Within rev-vdW-DF2, the band of the Si-O stretch of OH bonded to Si (mixed with the bend of OH bonded to Si; motion of the slab's own bonds; one mode per cell) at the reacting site before the step Hf-O-H* + Hf(NMe2)4 → Hf-O-Hf(NMe2)3* + HNMe2 (earlier: HfCl4 binds at O-H and loses Cl as HCl, then H2O replaces the grafted group's Cl with OH, releasing HCl (three times)) on α-cristobalite SiO2(101) surface with 4.9 single silanol groups per nm² (supercell cross-section 1.6 nm²) is found to have a bond length averaged over the stretching bonds of 1.628 Å.

a single ruthenium adatom on the (111) surface of iridium with quarter-monolayer carbon coverage was studied in PBEsol (remark: the same calculation in r2SCAN+rVV10 missed its lab check on metal adatoms; the added element's arrangement is assumed), where its E_ads (vs. isolated atom, negative = bound) equals -8.313 eV.

Hf on Zn's site near the interface of amorphous HfO2 on amorphous InGaZn4O7 (0.2 Å into the amorphous HfO2 from interface 1, at a site bonded to 4 O) was studied in HSE06 (remark: one site in one model), where its total spin magnetisation in charge state +2 equals 0.00 μ_B, its Hf–O bond length, the shortest bond of the Hf atom, in charge state +2 equals 2.010 Å and its IAO atomic charge of Hf for the defect in charge state +2 equals 1.44 e.

Al(C2H5)2Cl on the Al/Cu-terminated η2-CuAl(001) surface, with a the longest and b the shortest cell axis was studied in rev-vdW-DF2, where its ΔE_ZPE,ads equals 0 eV, its Bader charge on the adsorbate (net) equals -0.34 e, its work function change upon adsorption at one adsorbate per 1.23 nm² equals -0.14 eV and its wavenumber of the stiffest harmonic adsorbate mode equals 3013 cm⁻¹.

Within LAK on r²SCAN geometries, ZnO:La (P6₃mc) with [La] = 5.9×10²⁰ cm⁻³ (1.39% of Zn sites) (periodic dopants in the neutral charge state, lattice vectors of the r2SCAN-relaxed undoped host, spin-orbit effects omitted) (remark: the same calculation in HSE06 missed its lab check) is found to have a Fermi level position with respect to the valence band edge (E_F − E_v) of 2.321 eV, an optical band gap widening of 0.946 eV, an optical m* for n-type carriers of 0.402 m0 and a ħω_p of 1.42 eV.

Within a mean-field microkinetic model on optB88-vdW//rev-vdW-DF2 (worse than guessing on published processes), a thermal (non-plasma) ALD process for Mo5Si3 on Si-terminated Mo5Si3(110) with sequential bis(cyclopentadienyl)molybdenum dihydride and SiH3CH3 exposures (doses: 10 Pa for 2 s then 100 Pa for 10 s, with 5 s purges) (remark: this model missed its lab check; the model has no sink for the precursor's carbon, so any that stays limits growth; no growth of Mo5Si3, with solid SiC favoured; that may be false, as this functional puts deposition too far uphill) is found to have a net Mo gain per ALD cycle at a substrate temperature of 400 °C of 0.00 atoms/nm² and a net Si gain per ALD cycle at a substrate temperature of 400 °C of 0.00 atoms/nm².

*H2O + *I → *HI + *OH on ZrAl3(110) (D0₂₃, Al-terminated) was studied in optB88-vdW//rev-vdW-DF2 (remark: the same calculation in rev-vdW-DF2 missed its lab check), where its transition-state energy relative to the separately adsorbed reactants equals 0.73 eV.

Ta at the Σ3 (112)[1-10] symmetric tilt grain boundary (coherent twin) in bcc W (occupying W lattice sites, 1.36 solutes per nm²) was studied in PBEsol + SOC + Landauer transport (remark: the same calculation in r2SCAN missed its lab check on pure metals' clean boundaries; the solute hardly binds there; the solute's site lies off the boundary plane; may not be converged), where its ΔRA relative to the clean boundary equals 0.040 fΩ m², its AR equals 1.23 fΩ m², its mean electron reflectance equals 49.0 % and its Landauer conductance per unit area equals 0.3989 ×10¹⁵ S/m².

the reaction Mo(NH2)Cp2* → Mo(NH2)(Cp)* + (Cp)* on Mo/N-terminated β-Mo2N(001) was studied in harmonic transition-state theory on optB88-vdW//rev-vdW-DF2 (remark: the same calculation in rev-vdW-DF2 missed its lab check on barriers; an adsorbate's ring lies on the surface, and has nearly left its metal), where its log10(k_f/s⁻¹) at 200 °C equals 5.7, its log10(k_f/s⁻¹) at 300 °C equals 6.9 and its log10(k_f/s⁻¹) at 400 °C equals 7.8.

Within LAK on r²SCAN geometries, an O atom (bonded to 2 In and 2 Ga at 1.86 to 2.62 Å) in a-InGaZnO (In:Ga:Zn = 2:3:1) (quenched structure 3, no defects) (remark: such values missed their lab check; a learned potential made the glass) is found to have a ¹⁷O NMR quadrupolar coupling parameter C_Q of -2.72 MHz.

the second intermediate in the aqueous cleavage of the Si-Si bond of SiH2F-SiH3 (a cluster model of silicon) by water (helped by NH3) (3 further explicit waters, etchant at 1 mol/L, associative path; at this point: with the bond broken and a new group on the center) was studied in B3LYP-D4/C-PCM, where its interatomic distance r(Si-Si) for the bond to the departing group equals 4.174 Å, its new Si–O bond length equals 1.623 Å and its entering group–reaction centre–leaving group bond angle equals 42 degrees.

the reaction in which two HF molecules split the Si–C bond of Si(OSiH3)(OH)2–CH3 (a cluster model of a low-dielectric-constant organosilicate) in water (associative mechanism, 3 additional explicit waters, preformed etchant complex at 1 mol/L) was studied in PBE0-D3(BJ)/SMD//B3LYP-D4 (remark: this method missed its lab check; the change with temperature is unreliable), where its log10(k_Eyring/s⁻¹) per bond at 80 °C with 1 mol/L pre-associated etchant equals -14.0.

Within rev-vdW-DF2//r²SCAN+rVV10, the reaction NH2(surface) + 1/2 Br2(g) → Br(surface) + 1/2 N2(g) + H2(g) on Br-for-NH2 exchanged AlN(10-10) at 4.3 per nm², with one NH2 on each top Al and one H on each top N before the exchange (0.93 nm^2 surface supercell) (remark: not checked against measurements) is found to have an integral reaction energy at this coverage, averaged from zero coverage of -0.41 eV.

Within ωB97M-V/SMD//B3LYP-D4, the SiO2 model cluster SiF3-OSiH3 at the third transition state of its silicon–oxygen bond cleavage by H3PO4 in aqueous medium (no further explicit waters, etchant at 1 mol/L, associative path; at this point: Si-O breaks) is found to have a Wiberg bond index of the Si–O bond to the leaving group of 0.18, a net atomic charge of the silicon centre from intrinsic atomic orbitals of 2.11 e and an IAO charge on the leaving O of -0.88 e.

He diffusing interstitially in rutile germanium dioxide (path: the lowest for long-range travel along one line, charge 0) was studied in r2SCAN (remark: not checked against measurements), where its energy barrier to migration with the cell volume changed hydrostatically by -1.5% equals 0.173 eV, its energy barrier to migration with the cell volume changed hydrostatically by +1.5% equals 0.150 eV, its diffusion barrier at -2% equibiaxial strain in the (001) plane equals 0.205 eV, its diffusion barrier at +2% equibiaxial strain in the (001) plane equals 0.124 eV, its diffusion barrier for the most favourable orientation under uniaxial [100] loading, strain -1% equals 0.216 eV and its diffusion barrier for the most favourable orientation under uniaxial [100] loading, strain +1% equals 0.203 eV.

An O atom (bonded to 2 In and 2 Zn at 2.01 to 2.23 Å) in non-crystalline In-Zn oxide of metal composition In:Zn = 1:2 (quenched structure 4, no defects) was studied in r²SCAN with semicore states (remark: such values missed their lab check; a learned potential made the glass), where its ¹⁷O NMR quadrupolar coupling parameter C_Q equals -2.30 MHz.

A freestanding nanowire (growth direction [110], diameter 0.97 nm) of OsSi (osmium monosilicide) [Pm-3m] (wire stoichiometry Os12Si12, 24 atoms in the 1D unit cell) was studied in r2SCAN (remark: this method missed its lab check on elements' work functions), where its Φ equals 4.58 eV.

A Pd-on-C substitution (Pd_C) in 4H-silicon carbide [P6_3mc] (4H polytype, hexagonal C site, neutral charge state, defect concentration 1 × 10²⁰ cm⁻³, T = 300 K, within the RTA) was studied in r²SCAN + T-matrix and Boltzmann transport (remark: this method missed its lab check), where its phonon frequency at 50% cumulative lattice thermal conductivity equals 2.4 THz and its phonon mean free path at 50% cumulative thermal conductivity equals 840 nm.

Within LAK with a full core hole on r²SCAN geometries, an O atom (neighbours Ga at 1.82 Å (which has 4 O), Zn at 1.99 Å (5 O), In at 2.05 Å (6 O)) in low-density amorphous InGaZnO4 (5.24 g/cm³) (quenched, defect-free, sample ID 5, 1 eV broadening applied, energy calibrant: measured ZnO peak) (remark: such values missed their lab check; a learned potential made the glass) is found to have an energy of the 5th of 5 peaks in the oxygen K-edge X-ray absorption spectrum of 545.4 eV.

Within rev-vdW-DF2, SiHCl3/RhSi(011) (MnP-type, b < a < c setting, Si-terminated) with 10.1 F/nm² preadsorbed (cell cross-section 1.58 nm^2) (remark: this method missed its lab check on clean surfaces; the surface itself rearranges; the layer rearranges into a lower form than its reference; may include a further rebuilding of the surface) is found to have an E_ads (negative if bound) of -0.43 eV.

An O atom (bonded to 3 Ga and 1 Zn at 1.86 to 2.24 Å) in amorphous In-Ga-Zn oxide (In:Ga:Zn = 1:2:1) (defect-free, quenched sample 7) was studied in r²SCAN with semicore states (remark: such values missed their lab check; a learned potential made the glass), where its ¹⁷O NMR quadrupolar coupling parameter C_Q equals 3.42 MHz.

Na-doped Σ9 (114)[1-10] symmetric tilt grain boundary in bcc Mo (Mo substitutional site, 2.6 Å off the boundary plane, 1 solute/0.84 nm²) was studied in r2SCAN (remark: this method missed its lab check), where its energy change on moving the solute from a substitutional site in bulk Mo to the segregation site equals -0.07 eV.

solid Sc(thd)3 (C2/c molecular crystal, primitive cell of 4 formula units, disorder represented by an ordered model) was studied in rev-vdW-DF2 (remark: this method missed its lab check on differences between like compounds), where its ΔE_ZPE (gas minus crystal) equals -2.0 kJ/mol.

antipolar orthorhombic (Pbca) Hf0.75Zr0.25O2 doped with 12.5 cat.% La, charge-compensated by oxygen vacancies on 3.12% of the O sites (σ = 0, single SQS configuration, Hf21Zr7La4O62) was studied in r²SCAN+rVV10, where its effective coordination number around O equals 3.2 and its average first-shell bond length of O equals 2.143 Å.